Q: What does PBE give for the neutral Hf(Ta) defect in rhombohedral HfTaCN (R3m) (28-atom cell)?
A: The electronic DOS in a window of about ±0.4 eV centered on the Fermi energy is 0.269 states/eV per atom.